compound	symmetry	case	method	remark	result
CCC adsorbed on Si-terminated Mo3Si(110)	-	-	rev-vdW-DF2	this method missed its lab check	E_form using CH4 gas and H2 gas as references 5.51 eV
rutile TiO2 with 1 Ti replaced by Al and 1 interstitial hydrogen in a supercell of 8 formula units	-	lowest arrangement found, (110) film clamped to the lattice of SnO2, space group P1, the ideal rutile cell's axes a ≤ b, single domain at 0 K and fixed strain	DFT-LDA	the same calculation in r2SCAN+rVV10 missed its lab check; the cell is polar, so this may be a frozen ferroelectric's response; undoped rutile TiO2 comes out much too soft	out-of-plane ε_r between E = −1 and +1 MV/cm 52.3; P_ind normal to the film (E = 1 MV/cm, stiffer sense) 4.34 μC/cm2; energy density ∫E dP on charging to 1 MV/cm in the stiffer of the two out-of-plane directions 2.10 J/cm³
Pt-site Co in free-standing 1T-PtSe2 single layer	-	-	rev-vdW-DF2	its spin or shape changed in this method; a lower bound, as the guest's own compounds aren't counted; not checked against measurements	uncharged-defect formation energy (Pt-rich, μ_Co from bulk hcp Co) 0.88 eV; uncharged-defect formation energy (Se-rich, μ_Co from bulk hcp Co) 0.01 eV
amorphous Al2O3 with 7.2 OH per nm²	-	reaction Hhfac → hfac* + H* (by O-H scission; Hhfac = hexafluoroacetylacetone (enol)), 1.11 nm² cell	r2SCAN+rVV10	not checked against measurements; one patch of a glass that a learned potential made; the path is probably at a poor site; the slab has a lower form	reaction energy from the separated reactants to the adsorbed products -1.04 eV
a-InGaO (In:Ga = 1:1)	-	Ga atom (neighbours O at 1.81, 1.81 and 1.83 Å; nearest metal Ga at 3.04 Å; 1.98 Å from the defect) with the most spin in its sphere at an O vacancy (charge +1; the missing O was bonded to 2 In and 1 Ga; nearest metals Ga at 2.0 Å, In at 2.1 Å, In at 2.2 Å, Ga at 3.7 Å and In at 3.7 Å)	LAK on r2SCAN geometries	not checked against measurements; a learned potential made the glass; the isotropic part lacks core polarization; this form is never the stable one in HSE06	A_iso(⁶⁹Ga) 723 MHz; ⁶⁹Ga principal hyperfine coupling (smallest in magnitude) 682 MHz; principal value of A(⁶⁹Ga) with the second-largest magnitude 684 MHz; principal value of A(⁶⁹Ga) with the largest magnitude 803 MHz
non-crystalline Ta2O5 with 4.7 surface OH groups per square nanometer	-	reaction [C4H9S]* + MoO2Cl2 → Cl* + [C4H9S]MoO2Cl at a full inhibitor layer of butanethiol (bound by BuSH + OH* → C4H9S* + H2O; 3.1 per nm²), 1.27 nm² cell, gas at 10 Pa	transition-state theory on ωB97M-V//r2SCAN+rVV10	not checked against measurements; an unconfirmed saddle; one patch of a glass that a learned potential made; the slab has a lower form; with estimated vibrations	Arrhenius activation energy E_a with the adsorbed state as initial state, T = 400 °C 0.63 eV; log10 of the first-order rate constant for reaction of the adsorbed species, in s⁻¹, at 400 °C 8.5; log10 of the backward rate constant (s⁻¹) at 400 °C 7.6; log10 of the probability of reaction per gas-surface collision at 400 °C -2.9
Ge	Fd-3m	B on Ge's site at the 30° Shockley partial, Burgers vector 1/6⟨112⟩, line along ⟨110⟩, glide plane (111), core structure: glide set, with its core atoms paired along the line, one defect per 16.1 Å of line	HSE06 on r2SCAN geometries	the same calculation in r2SCAN missed its lab check in Si; an electronic state is unsure	binding energy to the dislocation in charge state -1 (positive = attractive) 0.25 eV
isolated neutral Zr–Ag atom pair	-	lowest electronic state found, spin-unrestricted	scalar-relativistic r2SCAN	-	net number of unpaired electrons at 2.4 Å 3